Computed values

C3H20Cl2N2O5Pt (No. 2) (at 2 GPa) was studied in r2SCAN+D3(BJ) (remark: without LO-TO splitting), where its top zone-centre optical mode equals 3778 cm-1.
Within DFT (PBEsol), rocksalt NpS (+0.8% isotropic strain within the (001) plane) (remark: without LO-TO splitting) is found to have a top zone-centre optical mode of 312 cm-1.
Within PET-MAD-S 1.6+D3(BJ) (machine-learned potential), NaCd2InS4 (I-42m) (remark: without LO-TO splitting) is found to have a top zone-centre optical mode of 324 cm-1.
Within MACE-MPA-0 (machine-learned potential), Rb2LiCrI6 (No. 164) (remark: without LO-TO splitting) is found to have a top zone-centre optical mode of 293 cm-1.
CoPd5 (No. 12) was studied in MACE-MPA-0 (machine-learned potential) (remark: without LO-TO splitting), where its top zone-centre optical mode equals 215 cm-1.
VMoCo8 (P4/m) was studied in SevenNet-0 (machine-learned potential) (remark: without LO-TO splitting), where its top zone-centre optical mode equals 262 cm-1.
BaSrPb2Te4 (P2/m) was studied in DFT (PBEsol) (remark: without LO-TO splitting), where its top zone-centre optical mode equals 121 cm-1.
InAl4P4As (I-4) was studied in GFN1-xTB (tight binding) (remark: without LO-TO splitting), where its top zone-centre optical mode equals 399 cm-1.
Within PET-MAD-S 1.6+D3(BJ) (machine-learned potential), C52H46O4 (No. 2) (remark: doubtful: the cell isn't fully relaxed; without LO-TO splitting) is found to have a top zone-centre optical mode of 3402 cm-1.
Ca3HfCrO7 (I4mm) was studied in MACE-MPA-0 (machine-learned potential) (remark: without LO-TO splitting), where its top zone-centre optical mode equals 723 cm-1.
Within PET-OMat-S (machine-learned potential), SrAg2Al3 (P6/mmm) (remark: without LO-TO splitting) is found to have a top zone-centre optical mode of 310 cm-1.
Within DFT (PBEsol), Ti2FeIr2PdTl2 (No. 115) (remark: without LO-TO splitting) is found to have a top zone-centre optical mode of 253 cm-1.
Co6PdPt3Ni4 (No. 1) was studied in PET-OMat-S (machine-learned potential) (remark: without LO-TO splitting), where its top zone-centre optical mode equals 253 cm-1.
In5AlN4Sb2 (P3m1) was studied in PET-OMAD-S (machine-learned potential) (remark: without LO-TO splitting), where its top zone-centre optical mode equals 714 cm-1.
Within HISS, LiAgSc2Se4 (I-4) (remark: without LO-TO splitting) is found to have a top zone-centre optical mode of 312 cm-1.
MgPdGa (No. 107) was studied in WC (remark: without LO-TO splitting), where its top zone-centre optical mode equals 296 cm-1.